When a two-dimensional (2D) nanosheet of Se4 Ti1 Zr1 in P2/m (3-layer-thick film) is calculated with PET-MAD-S 1.6 (machine-learned potential) (remark: doubtful: it includes the strain energy of another functional's geometry), the energy of cleavage is 0.02 J m-2. When the Al_Sn defect (next to 3 S and 3 Se) in S5 Se3 Sn4 in R3m (1 out of 8) is calculated with BLYP, the net μ_spin per cell is 0.986 μB and the largest local magnetic moment (spin contribution) is 0.236 μB. When a Ba1 S3 Ta1(10-10) slab in P63/mmc (t_film = 12.0 Å) is calculated with PET-OMat-S (machine-learned potential), the surface energy σ is 0.16 J m-2. In experiments on GaP (F-43m), the formation enthalpy is -102.5 kJ/mol (zincblende, 300 K). When zinc-blende GaP in F-43m is calculated with SevenNet-0 (machine-learned potential), the enthalpy of formation is -0.42 eV/atom. When the Mn_Hf defect in Hf1 Nb2 in P-3m1 (16.7% Mn-doped) is calculated with DFT-PBEsol, the a-axis length is 4.652 angstrom, the lattice parameter c is 5.800 angstrom, the average distance from the impurity site to the 14 nearest atoms is 2.981 angstrom and the ΔV_atom/V_atom is -2.861 %. When Zn substituting for Ga (site 2 of 5) in InGa5As6 in P3m1 (1 in 20) is calculated with r2SCAN+D3(BJ)-ATM, the ΔE_sub is 0.62 eV. We ran vdW-DF-cx on the neutral O_i defect in C5 Ta4 Zr1 in I4/m (supercell of 30 atoms) and found that its near-Fermi-level density of states (DOS, window half-width ≈ 0.4 eV) is 0.279 states/eV per atom. In experiments on undoped SiO2 (amorphous, fused silica), the band gap is 9.0 eV (298 K). We ran WC on Ga substituting for Si (site 1 of 4) in SiO2 in P1 (1 in 8) and found that its calculated largest energy gap near the Fermi level is 5.436 eV and its calculated highest occupied to lowest unoccupied eigenvalue gap is 0.100 eV. When Ca2SnPBr3 in P4/mmm is calculated with MACE-MPA-0 (machine-learned potential), the enthalpy of formation is -1.41 eV/atom. We ran DFT-PBEsol on the neutral H_i defect in chalcopyrite LiInTe2 (supercell of 32 atoms) and found that its maximum change in position of a host atom is 0.440 angstrom. When HfZr2TiO8 in I-4 is calculated with DFT-r2SCAN (remark: doubtful: it includes the strain energy of another functional's geometry), the enthalpy of formation is -3.69 eV/atom. When the In_Ti defect in cubic SrTiO3 (25% In-doped) is calculated with WC (remark: doubtful), the net μ_spin per cell is 0.135 μB and the largest local magnetic moment (spin contribution) is 0.011 μB. We ran DFT-PBEsol on a Ge1 Si3 W2(010) slab in Cmmm (t_film = 11.9 Å) and found that its avg. NN distance r_NN is 2.572 angstrom, its separation of the film's two opposite outermost atomic planes is 11.15 angstrom and its minimum distance between any two atoms is 2.465 angstrom. We ran DFT-PBE on the (111) surface of cubic Ag2O in Pn-3m (8.3 Å film) and found that its valence band maximum below the vacuum level is 5.15 eV. We ran DFT-PBEsol on a two-dimensional (2D) nanosheet of S1 Te3 W2 (remark: doubtful) and found that its workfunction is 4.58 eV. We ran MACE-MPA-0 (machine-learned potential) on Si4 Ti1 W1 in P-1 and found that its atomic volume is 13.6 Å³/atom. We ran DFT (LDA) on the neutral V_Mg defect in Ag1 Cu3 Mg2 in R-3m (24-atom host supercell, chemical potentials taken from the elemental phases) and found that its ΔE_f is 1.71 eV. We ran DFT-PBE on a hexagonal GdCl3(0001) slab (t_film = 8.1 Å) and found that its electron affinity (EA) is 5.50 eV. We ran DFT-r2SCAN on Mg substituting for Hf in AlB2-type HfB2 in P6/mmm (25% Mg) and found that its a-axis length is 3.121 angstrom, its lattice parameter c is 3.485 angstrom, its average distance from the impurity site to the 12 nearest atoms is 2.504 angstrom and its ΔV_atom/V_atom is -0.589 %. When an α-WSi2(110) slab (t_film = 9.1 Å) is calculated with DFT-PBE, the near-Fermi-level density of states (DOS, window half-width ≈ 0.2 eV) is 0.530 states/eV per atom. We ran PET-OMAD-S (machine-learned potential) on Ge1 Si4 Sn3 in P2 and found that its Hill-averaged shear modulus G_H is 29.21 GPa, its aggregate Young's modulus Y (VRH) is 75.67 GPa, its Poisson's ratio (Hill) is 0.295 and its empirical-model Hv is 4.411 GPa. When a Cd4 S1 Se3(010) slab in Cm (t_film = 10.6 Å) is calculated with DFT-HSE06, the valence band maximum below the vacuum level is 6.40 eV. We ran DFT-HSE06 on a sheet of GeTiO3 in R-3 (1 layer) and found that its calculated minimum vertical band gap is 3.123 eV. We ran SevenNet-0 (machine-learned potential) on the neutral V_S defect (site 4 of 4) in Ge1 S4 Sb2 in R3m (28-atom host supercell, chemical potentials taken from the elemental phases) (remark: doubtful: it includes the strain energy of another functional's geometry) and found that its ΔE_f is 0.89 eV. When the neutral V_S defect in a sheet of S2 Zr1 (36-atom cell, Zr-rich growth conditions) is calculated with DFT (LDA), the ΔE_f is 0.50 eV. We ran DFT-PBE on Br4 Cs6 I4 K1 Rb1 in C2/m (remark: doubtful: it includes the strain energy of another functional's geometry) and found that its enthalpy of formation is -1.73 eV/atom. We ran rVV10 on Sb substituting for Ge in HfTiGeSi3 in C2 (25% Sb) and found that its near-Fermi-level density of states (DOS, window half-width ≈ 0.4 eV) is 0.322 states/eV per atom. We ran MEAM (force field) on CoNiAl2 in P4/mmm (remark: doubtful: it relaxed to a cell whose proportions differ from the given one's by over 8%) and found that its atomic volume is 11.8 Å³/atom. We ran DFT-PBE on the neutral W_Se defect (next to 1 Mo and 2 W) in a sheet of Mo2 S2 Se4 W1 (supercell of 27 atoms) and found that its net μ_spin per cell is 2 μB and its largest local magnetic moment (spin contribution) is 1.124 μB. We ran DFT (LDA) on Nb1 Se2 in P63/mmc and found that its near-Fermi-level density of states (DOS, window half-width ≈ 0.2 eV) is 0.834 states/eV per atom. When a two-dimensional (2D) nanosheet of Pt1 S1 Se1 in P3m1 (2-layer-thick film) is calculated with DFT-PBEsol (remark: doubtful), the valence band maximum below the vacuum level is 4.73 eV. We ran DFT-PBE on an In1 N3 Sc1 Y1(010) slab in Imm2 (t_film = 7.1 Å) and found that its surface energy σ is 0.90 J m-2.